Simulation summary

Task: estimate the DFT-PBEsol result for the band of the Si-H stretch of SiH bonded to three Si (3 modes per cell) at the reacting site after the step Si-H* + SiCl4 → Si-SiCl3* + HCl on Si(100)-(2×1), with one H on each dimer atom (1.2 nm² cell) (remark: the product may have lower forms).
Answer: d_avg of the bonds involved in the stretching mode 1.503 Å